Compound, Symmetry, Theory, E_f [eV atom⁻¹]
AlGe3N5, C2/m, r2SCAN, -0.43